| formula | case | method | remark | result |
|---|---|---|---|---|
| vitreous Si<sub>2</sub>N<sub>2</sub>O | reaction Si-N + HCl → Si-Cl + H-N of one molecule with one Si-N bond, for a single 1.72 Å bond selected for its low transition-state energy, attacked Si coordinated by 1 O and 3 N, leaving N by 3 Si at 87° and 122° to that bond | r²SCAN+rVV10 | this method missed its lab check on reaction energies; a learned potential made the glass; the attacked bond doesn't fully break | energy of reaction from the separated gas molecule and glass, negative when energetically favored 0.11 eV |
| hydroxyl-terminated α-Al<sub>2</sub>O<sub>3</sub>(0001), 15.3 bridging OH per nm² | reaction O-H* + O-AlMe(OiPr)* → (O)2Al(OiPr)* + CH4 (later ligand exchange; following O-H* + AlMe2(OiPr) → O-AlMe(OiPr)* + CH4; the grafted Al is bonded to one O and one OH of the surface), 1.37 nm² supercell | ωB97M-V//r²SCAN+rVV10 | not checked against measurements | ΔE<sub>rxn</sub> (separated products, best site found) -1.32 eV |
| vitreous La<sub>2</sub>Hf<sub>2</sub>O<sub>7</sub> | reaction La-O + NH3 → La-NH2 + H-O of one molecule with one La-O bond, single typical site, bond length 2.55 Å, first shell of target La: 8 O, of leaving O: 1 Hf and 3 La, angles to the bond at O: 101°, 111°, 115° | r²SCAN on r²SCAN+rVV10 geometries | the same calculation in r2SCAN+rVV10 missed its lab check on reaction energies; a learned potential made the glass; other bonds change too; the search is unsure in glasses with a metal; the attacked bond doesn't fully break; includes a lasting rearrangement of the glass | energy of reaction from the separated gas molecule and glass, negative when energetically favored 1.55 eV |
| the reaction NH2* → NH* + H* on Al/Cu-terminated η2-CuAl(001) (axes b < c < a) | - | optB88-vdW//rev-vdW-DF2 | not checked against measurements | ΔE<sub>rxn</sub> (species adsorbed separately) 0.59 eV |